Calculations on the (110) surface of GeNiSi (F-43m) (3.9 Å film) with PBEsol yield a surface energy of 1.2 J/m². With PBEsol, we obtain for the (001) surface of HoN (Fm-3m) (4.8 Å film) a surface energy of 1.1 J/m². With MACE-MPA-0 (machine-learned potential), we obtain for the (110) surface of chalcopyrite ZnGeP2 (I-42d) (5.8 Å film) a surface energy of 0.7 J/m². With vdW-DF2, we obtain for the (010) surface of TiVO4 (Cmmm) (6.6 Å film) (remark: doubtful: it includes the strain energy of another functional's geometry) a surface energy of 0.4 J/m². Calculations on the WCo(11-20) surface (P-6m2) (5.4 Å film) with MACE-MPA-0 (machine-learned potential) yield a surface energy of 2.7 J/m². With SevenNet-0 (machine-learned potential), we obtain for the (110) surface of Heusler Co2MnSi (Fm-3m) (7.9 Å film) a surface energy of 1.8 J/m². When Al2O3 (phase not stated) is measured, the mean surface energy is 0.905 J/m² (face). With SevenNet-l3i5 (machine-learned potential), we obtain for the (11-20) surface of Al2O3 (R-3) (7.3 Å film) a surface energy of 1.6 J/m². Calculations on the L10 NiFe(110) surface (P4/mmm) (8.7 Å film) with PBE (remark: doubtful: it includes the strain energy of another functional's geometry) yield a surface energy of 2.6 J/m². With optB86b-vdW, we obtain for the β-nickel monoaluminide(110) surface (10.2 Å film) (remark: doubtful: it includes the strain energy of another functional's geometry) a surface energy of 1.9 J/m². With PBEsol, we obtain for the CaPd2Ge2(100) surface (I4/mmm) (6.4 Å film) a surface energy of 1.1 J/m². With PET-OMat-S (machine-learned potential), we obtain for the MgCd2PAs(11-20) surface (P3m1) (8.4 Å film) a surface energy of 0.5 J/m². With RPBE, we obtain for the (110) surface of TiRhCoAl (P4mm) (8.5 Å film) (remark: doubtful: it includes the strain energy of another functional's geometry) a surface energy of 1.4 J/m². With r2SCAN, we obtain for the HP3-silicon disulfide(110) surface (17.1 Å film) a surface energy of 0.7 J/m². With PBE, we obtain for the (10-10) surface of LiBaBi (P-62m) (14.5 Å film) a surface energy of 0.5 J/m². Calculations on the CuAl3(11-20) surface (R-3m) (7.1 Å film) with PBE yield a surface energy of 1.0 J/m². With PBE, we obtain for the α-tin(II) sulfide(010) surface (6.0 Å film) a surface energy of 0.4 J/m². Calculations on the ZnNiTe2(10-10) surface (P-3m1) (3.7 Å film) with PET-OMat-S (machine-learned potential) yield a surface energy of 0.3 J/m². With PBE, we obtain for the CoPtSi2(001) surface (P2_1) (9.4 Å film) a surface energy of 1.2 J/m². With r2SCAN, we obtain for the (10-10) surface of CsRbCl2 (P-3m1) (16.0 Å film) (remark: doubtful: it includes the strain energy of another functional's geometry) a surface energy of 0.2 J/m². Calculations on the Na3As-type sodium antimonide(0001) surface (18.9 Å film) with LDA (remark: doubtful: it includes the strain energy of another functional's geometry) yield a surface energy of 0.3 J/m². Calculations on the Al2Cu(10-10) surface (P-3m1) (9.8 Å film) with PBE (remark: doubtful: it includes the strain energy of another functional's geometry) yield a surface energy of 1.1 J/m². With PET-OMAD-S (machine-learned potential), we obtain for the NaScZn4N4(100) surface (P2/m) (11.5 Å film) a surface energy of 0.7 J/m². With LDA, we obtain for the α-nickel monosulfide(11-20) surface (8.5 Å film) a surface energy of 0.9 J/m². Calculations on the zinc-blende gallium(III) nitride(110) surface (9.5 Å film) with LDA (remark: doubtful: it includes the strain energy of another functional's geometry) yield a surface energy of 2.2 J/m².